First-principles data

DFT-r2SCAN predicts that GaCd₂LiS₄ (space group I-42m) has a formation energy per atom of -1.00 eV per atom.
r2SCAN+rVV10 gives HgSrRbBr₅ (space group C2/c) a formation energy per atom of -1.57 eV per atom.
DFT-r2SCAN predicts that CdY₂Ge₂ (space group P4/mbm) has a formation energy per atom of -0.82 eV per atom.
DFT-r2SCAN gives SnCaBa (space group Pnma) a formation energy per atom of -0.83 eV per atom.